First-principles data

Crystal & Space group & Method & Drude plasma energy ħΩ_p [eV] & r.m.s. Fermi speed [×10⁵ m/s] & Bulk resistivity × electron mean free path [×10⁻¹⁶ Ω m²] & Minimum unscreened plasma frequency [eV] & ω$_{p}$,max [eV] & ρ × λ (best axis) [×10⁻¹⁶ Ω m²] \\
\hline
trigonal Ta$_{2}$W & P-3m1, No. 164 & DFT-r2SCAN & 6.80 & 5.64 & 6.57 & 6.60 & 6.90 & 6.35 \\